Calculated properties

| Formula | Case | Method | Remark | Bader effective charge of fluorine in the ground state [e] | Bader atomic charge q(F) in the core-hole final state, hole charge counted [e] | Bader electrons gained by the adsorbate upon core-hole creation (overestimates the charge transfer) | Highest minus lowest initial-state F 1s core-level shift (CLS) among like atoms [eV] |
|---|---|---|---|---|---|---|---|
| clean (-111) face of ZrO2 in the monoclinic phase | F atom (bonded to C, and to Zr of the surface; F-C 1.44 Å, F-surface Zr 2.56 Å; one of 2 alike) of intact adsorbed hexafluorobutadiene, 0.75 nm⁻² coverage | r2SCAN on r2SCAN+rVV10 geometries | at best metastable, as a reacted form is lower | -0.67 | 0.03 | 0.24 | 0.24 |